C_i defect near the interface of nitrided SiO2 on the (11-20) face of 4H-SiC (0.9 Å into the 4H-SiC from interface 2, bonded to 1 O at charge +2, bonded to 1 N + 3 Si at charge -2) was studied in HISS (remark: one site in one model; the same calculation in HSE06 missed its lab check), where its ε(+1/0) − E_VBM, 4H-SiC equals 1.26 eV and its ε(0/-1) − E_VBM, 4H-SiC equals 3.18 eV.